Computed values

Task: estimate the r2SCAN+rVV10 result for a C atom (in C2H5O; bonded to 3 H and C) of reacted Si(OEt)4 (split into C6H15O3Si (on O) and C2H5O (on Si)) on dehydrated amorphous SiO2 with strained, exposed Si sites and 1.4 free OH/nm² (surface concentration Γ = 0.69 nm⁻²) (remark: one small patch, and a learned potential made the glass; the surface is metastable, as it has a lower form; other products may be lower).
Answer: bond length C-H 1.09 Å, bond length C-C 1.51 Å and height above the adsorbate-free surface's top heavy atom 1.0 Å

Q: What does r2SCAN+rVV10 give for a C atom (bonded to 3 H and C; one of 2 alike) of intact adsorbed acetone on hydroxyl-covered monoclinic HfO2(-111) with OH densities of 2.3 nm⁻² (terminal) and 2.3 nm⁻² (bridging) (surface concentration Γ = 0.76 nm⁻²) (remark: a bond of the surface opens)?
A: The bond length C-H is 1.09 Å, the bond length C-C is 1.52 Å and the height above the adsorbate-free surface's top heavy atom is 1.6 Å.